| Crystal | Symmetry | System | Theory | Remark | Result |
|---|---|---|---|---|---|
| Hf3CN2 | P-3m1 | - | PBE | - | N(E) within ~0.4 eV of EF 0.278 states/eV per atom |
| Pt5Au3 | I4/mmm | neutral Pt-on-Au antisite (next to 4 Au and 8 Pt), 32-atom cell | PBE | - | N(E) within ~0.4 eV of EF 0.978 states/eV per atom |
| WCrPN | No. 156 | - | PBE | doubtful | N(E) within ~0.4 eV of EF 0.679 states/eV per atom; excess enthalpy over a mechanical mixture of P3m1 WCrN2 and P3m1 WCrP2 140.7 meV per atom |
| Nb2S3Se | P3m1 | - | r2SCAN+rVV10 | doubtful | N(E) within ~0.4 eV of EF 0.666 states/eV per atom |
| Hf4CN3 | No. 221 | - | WC | doubtful | N(E) within ~0.4 eV of EF 0.258 states/eV per atom |
| TaWMoP3 | No. 6 | - | RPBE | - | N(E) within ~0.4 eV of EF 0.402 states/eV per atom |
| MnPtFe6 | No. 123 | - | PBEsol | doubtful | N(E) within ~0.4 eV of EF 1.236 states/eV per atom; spin polarisation near the Fermi level -7.18 %; largest atomic spin magnetic moment 2.166 Bohr magnetons |
| Hf2ZrTi2N5 | No. 12 | neutral N vacancy (next to 3 Hf, 2 Ti and 1 Zr), 30-atom host supercell | RPBE | - | N(E) within ~0.4 eV of EF 0.414 states/eV per atom |
| Ti4C3N | No. 221 | - | r2SCAN+rVV10 | - | N(E) within ~0.4 eV of EF 0.210 states/eV per atom; G_Hill 212.4 GPa; modulus of elasticity (Hill average) 507.8 GPa; ω_max(Γ) of the simulation cell 617.4 1/cm; excess enthalpy over a mechanical mixture of Fm-3m TiN and Fm-3m TiC -38.20 meV per atom; Poisson's ratio (Voigt–Reuss–Hill average) 0.195 |
| VSi3C4 | No. 156 | N replacing C (site 4 of 4), substituted fraction x = 1/16 | LDA | - | N(E) within ~0.4 eV of EF 0.271 states/eV per atom; total spin moment per cell 0.000 Bohr magnetons; largest atomic spin magnetic moment 0.000 Bohr magnetons |
| Ti3AlC | No. 221 | neutral O interstitial, 40-atom host supercell | PBEsol | - | N(E) within ~0.4 eV of EF 0.627 states/eV per atom |
| ZrTiNbN3 | No. 44 | neutral N vacancy (site 1 of 3), 30-atom host supercell | PBEsol | - | N(E) within ~0.4 eV of EF 0.412 states/eV per atom |